## 6H-Ta2Ba4O9 (space group No. 176)
r2SCAN0 results
computed largest E_g near the Fermi energy: 6.643 eV
computed highest occupied to lowest unoccupied eigenvalue gap: 6.643 eV

## CuAu-ordered copper indium disulfide (space group No. 115)
B1WC results
computed largest E_g near the Fermi energy: 1.046 eV
computed highest occupied to lowest unoccupied eigenvalue gap: 1.046 eV
expt.: CuInS2 (I-42d): band gap 1.55 eV (bulk)